First-principles data

Formula	Symmetry	Case	measured	Method	Remark	Result
CaAu2In2(100)	I4/mmm	8.6 Å slab	-	rMS-RPBEl	doubtful: it includes the strain energy of another functional's geometry	surface energy 0.67 J m-2
Zr2Si (dizirconium silicide)	I4/mmm	(100) surface, 9.7 Å slab	bulk Zr2Si (tetragonal, I4/mcm): band gap = 0 eV (metallic, no gap)	mTASK	-	calculated bandgap energy 0.00 eV
MnRh2Al3	P4/mmm	-	-	DFT (r2SCAN)	doubtful	ΔH_f -0.87 eV per atom
In5Te2SeS2	R-3m	(11-20) surface, 6.2 Å film	-	hybrid DFT (HSE06)	-	calculated bandgap energy 0.00 eV
Zr6MnIn2	P-62m	neutral In_{Zr} defect (14-fold site), supercell of 27 atoms	-	DFT (r2SCAN)	-	mean density of states in a window of roughly ±0.4 eV centred on E_F 0.986 states/eV per atom
Cu3Ru3NbIr	P3m1	-	-	DFT (r2SCAN)	-	mean density of states in a window of roughly ±0.4 eV centred on E_F 0.730 states/eV per atom; excess enthalpy over a mechanical mixture of P-3m1 Cu3Ru3Ir2 and P-3m1 Cu3Ru3Nb2 18.66 meV/atom
In2SnBi2	C2/m	-	-	optB88-vdW	doubtful	mean density of states in a window of roughly ±0.4 eV centred on E_F 0.457 states/eV per atom
Al3In9P2Sb10	Cm	-	-	MACE-MPA-0+D3(BJ) (machine-learned potential)	-	ΔH_f -0.08 eV per atom
CoAl4	I4/mmm	-	-	mBEEF	-	mean density of states in a window of roughly ±0.4 eV centred on E_F 0.408 states/eV per atom
FeCo3Pt	P21/m	-	-	EAM (force field)	-	average volume per atom 11.7 Å^3/atom
KFeSSe	P2	-	-	MN15	-	calculated largest eigenvalue gap in the neighborhood of the Fermi level 3.761 eV; calculated highest occupied to lowest unoccupied eigenvalue gap 3.761 eV; largest on-site spin moment 3.563 μ_B
Fe2IrRh6(100)	C2/m	12.4 Å slab	-	DFT (r2SCAN)	doubtful: it includes the strain energy of another functional's geometry	surface energy 2.32 J m-2
Ba3MgTaNbO9	P3m1	neutral Ba vacancy (site 3 of 3), 30-atom cell	-	optPBE-vdW	doubtful: the moment doesn't fit the electron count, so bands are partly filled on this k-mesh	total spin moment per cell 1.119 μ_B; largest on-site spin moment 0.298 μ_B
TiRhAs	P31m	Mg_{Ti} defect, substituted fraction x = 1/9	-	r²SCAN+rVV10	doubtful: it includes the strain energy of another functional's geometry	substitution energy 1.12 eV
ZrSSe	P2/m	two-dimensional crystal, 4 monolayers	-	rVV10	-	orientationally averaged effective hole mass (harmonic average) 0.204 m_0
BaFeCoP2(100)	I-4m2	3.7 Å slab	-	DFT (PBEsol)	-	workfunction 4.36 eV
ScGa3Al3N7	Cm	C_{N} defect (site 3 of 7), substituted fraction x = 1/21	-	hybrid DFT (HSE06)	-	unit-cell edge length a 10.60 Å; lattice constant b 3.192 Å; lattice parameter c 9.506 Å; average of the 4 shortest interatomic distances from the doping site 1.991 Å; relative variation of the volume per atom 0.824 %
HoPtSb	F-43m	neutral Sb vacancy, 24-atom cell	-	DFT (PBEsol)	-	average outward breathing displacement of the defect's nearest neighbours 0.138 Å; largest displacement magnitude among host-lattice atoms 0.138 Å
CsPH	P1	K_{Cs} defect (10-fold site), substituted fraction x = 1/12	-	DFT (PBEsol)	-	substitution energy 0.22 eV
Zr5Si3	Fmmm	W substituting for Zr (14-fold site), 1 in 20	-	r²SCAN+SOC	-	mean density of states in a window of roughly ±0.4 eV centred on E_F 0.850 states/eV per atom
LaZnSi	I41md	-	-	HISS	-	mean density of states in a window of roughly ±0.2 eV centred on E_F 0.498 states/eV per atom
V3C	Pmmn	neutral C_{i} defect, carbon-rich, 32 atoms/cell	-	PET-OMat-S (machine-learned potential)	-	defect formation enthalpy ΔH_f -0.42 eV
CaHSBr(11-20)	P63mc	8.7 Å slab	-	r²SCAN+SOC	-	ionization energy 6.70 eV
TiAg2F8	P-3m1	-	-	HSE12s	-	calculated bandgap energy 0.00 eV
Li2CdSb	Fm-3m	-	-	DFT (r2SCAN)	-	unit-cell edge length a 6.773 Å; calculated density 5.304 g/cc; nearest-neighbor distance averaged over all atoms 2.933 Å; smallest interatomic separation 2.933 Å
Ca3Mg4La(110)	P4/mmm	11.1 Å slab	-	DFT (r2SCAN)	-	calculated bandgap energy 0.00 eV
CaNb2Ru3	P4/mmm	W_{Nb} defect, substituted fraction x = 1/8	-	HISS	-	mean density of states in a window of roughly ±0.4 eV centred on E_F 0.554 states/eV per atom
Sc4CBi2	I4/mmm	-	-	hybrid DFT (HSE06)	-	calculated bandgap energy 0.00 eV
Ti3Al (trititanium aluminide)	Pmmn	(100) surface, 9.2 Å slab	-	DFT (r2SCAN)	-	nearest-neighbor distance averaged over all atoms 2.727 Å; height difference between the highest and lowest nuclei in the film 7.030 Å; smallest interatomic separation 2.648 Å
HfNiCuIn	P-3m1	Ta_{Hf} defect, substituted fraction x = 1/8	-	DFT (r2SCAN)	-	mean density of states in a window of roughly ±0.4 eV centred on E_F 0.473 states/eV per atom
ScHfSn(100)	P4/nmm	6.3 Å slab	-	DFT (r2SCAN)	-	calculated bandgap energy 0.00 eV
BaAsP2	P-1	-	-	B3PW91	-	excess enthalpy over a mechanical mixture of C2/m BaP3 and C2/m BaAs3 12.47 meV/atom